Calculated properties

melt-quenched amorphous Hf₁₉.₅Y₆.₇Nb₅.₄Zr₂O₆₆.₄ was studied in r2SCAN+rVV10 (remark: a learned potential made the glass), where its density ρ equals 7.722 g/cm3, its E equals 132 GPa, its mean cation coordination number equals 6.52, its average bond distance equals 2.139 angstrom and its energy of formation equals -3.61 eV/atom.
amorphous Al74Si18Ba8 oxynitride with 34% N was studied in r2SCAN+rVV10 (remark: a learned potential made the glass), where its density ρ equals 3.276 g/cm3, its E equals 141 GPa, its mean cation coordination number equals 4.46, its average bond distance equals 1.950 angstrom and its energy of formation equals -2.48 eV/atom.
amorphous Zr62Ta38 oxide was studied in r2SCAN+rVV10 (remark: a learned potential made the glass), where its density ρ equals 6.576 g/cm3, its E equals 120 GPa, its mean cation coordination number equals 6.34, its average bond distance equals 2.080 angstrom and its energy of formation equals -3.39 eV/atom.
Within r2SCAN+rVV10, melt-quenched amorphous germanium-arsenic-selenium (25 at.% Ge, 32 at.% As and 43 at.% Se) (remark: a learned potential made the glass) is found to have a density ρ of 4.555 g/cm3, an E of 24.0 GPa, a mean coordination of 2.83, an average bond distance of 2.437 angstrom and an energy of formation of -0.0744 eV/atom.
Within r2SCAN+rVV10, melt-quenched amorphous Sn₁₇.₂In₁₄.₆Ga₄.₈O₆₃.₄ (remark: a learned potential made the glass) is found to have a density ρ of 6.591 g/cm3, an E of 118 GPa, a mean cation coordination number of 5.72, an average bond distance of 2.091 angstrom and an energy of formation of -1.80 eV/atom.
melt-quenched amorphous germanium-arsenic-selenium-sulfur (5 at.% Ge, 12 at.% As, 56.4 at.% Se and 26.6 at.% S) was studied in r2SCAN+D3 (remark: a learned potential made the glass), where its ΔEf equals 0.0159 eV/atom.
Within r2SCAN, amorphous Ge53Ti22Al6Te19 oxide (remark: a learned potential made the glass) is found to have a static relative permittivity of 11.7.
melt-quenched amorphous Hf₄Te₂₉.₃O₆₆.₇ was studied in r2SCAN+rVV10 (remark: a learned potential made the glass), where its density ρ equals 5.937 g/cm3, its E equals 53.1 GPa, its mean cation coordination number equals 4.34, its average bond distance equals 1.987 angstrom and its energy of formation equals -1.41 eV/atom.
melt-quenched amorphous La₂₀.₈Al₁₀Si₄.₂Ti₃.₅O₆₁.₅ was studied in r2SCAN (remark: a learned potential made the glass), where its ΔEf equals -3.447 eV/atom.
melt-quenched amorphous Hf₁₈.₂La₁₈.₂O₆₃.₆ was studied in r2SCAN with HSE06's shift (remark: a learned potential made the glass), where its computed Tauc gap energy ET equals 5.41 eV and its refractive index at 633 nm equals 2.064.
melt-quenched amorphous germanium-arsenic-selenium (25 at.% Ge, 14 at.% As and 61 at.% Se) was studied in r2SCAN+rVV10 (remark: a learned potential made the glass), where its density ρ equals 4.268 g/cm3, its E equals 16.7 GPa, its mean coordination equals 2.65, its average bond distance equals 2.400 angstrom and its energy of formation equals -0.152 eV/atom.
amorphous Hf<sub>0.87</sub>La<sub>0.13</sub>O<sub>x</sub>N<sub>y</sub> (N/(N+O) = 0.41) was studied in r2SCAN with HSE06's shift (remark: a learned potential made the glass), where its computed Tauc gap energy ET equals 3.31 eV and its refractive index at 633 nm equals 2.409.
melt-quenched amorphous SiN₀.₆₃₉ (2.618 g/cm3) was studied in r2SCAN with HSE06's shift (remark: a learned potential made the glass; this method failed a lab check: refractive index), where its refractive index at 633 nm equals 3.200.
Within r2SCAN, melt-quenched amorphous Ti₁₆.₇Zr₁₂Si₄.₇O₆₆.₇ (remark: a learned potential made the glass) is found to have a static relative permittivity of 21.2.
Within r2SCAN with HSE06's shift, amorphous Si63H19N18 at 2.310 g/cm³ (remark: a learned potential made the glass; this method failed a lab check: refractive index) is found to have a refractive index at 633 nm of 3.460.
Within r2SCAN with HSE06's shift, amorphous Si78H22 at 2.319 g/cm³ (remark: a learned potential made the glass; this method failed a lab check: refractive index) is found to have a refractive index at 633 nm of 4.103.
amorphous Si73P15Al12 oxide was studied in r2SCAN (remark: a learned potential made the glass), where its static relative permittivity equals 4.15.
melt-quenched amorphous gallium-indium-germanium-selenium (16 at.% Ga, 15 at.% In, 30 at.% Ge and 39 at.% Se) was studied in r2SCAN with HSE06's shift (remark: a learned potential made the glass; this method failed a lab check: Tauc gap, between like materials), where its computed Tauc gap energy ET equals 0.522 eV.
melt-quenched amorphous Sn₂₃In₁₀.₄Mg₂.₅O₆₄.₁ was studied in r2SCAN (remark: a learned potential made the glass), where its static relative permittivity equals 14.9.
Within HSE06, amorphous Mg59.5Si40.5 oxide (remark: a learned potential made the glass) is found to have a computed Eg including tail states of 5.34 eV.
melt-quenched amorphous Ta₁₇.₁Ti₇.₆Zr₅.₈O₆₉.₅ was studied in r2SCAN with HSE06's shift (remark: a learned potential made the glass), where its computed Tauc gap energy ET equals 4.39 eV and its refractive index at 633 nm equals 2.190.
Within r2SCAN+rVV10, amorphous Sb43S44Se13 (remark: a learned potential made the glass) is found to have a density ρ of 4.435 g/cm3, an E of 19.5 GPa, a mean coordination of 2.53, an average bond distance of 2.553 angstrom and an energy of formation of -0.191 eV/atom.
melt-quenched amorphous Ta₁₄.₆Nb₁₄O₇₁.₄ was studied in r2SCAN+rVV10 (remark: a learned potential made the glass), where its density ρ equals 5.704 g/cm3, its E equals 80.4 GPa, its mean cation coordination number equals 5.68, its average bond distance equals 1.959 angstrom and its energy of formation equals -2.93 eV/atom.
amorphous P11Te89 was studied in r2SCAN with HSE06's shift (remark: a learned potential made the glass; this method failed a lab check: Tauc gap, between like materials), where its computed Tauc gap energy ET equals 0.462 eV.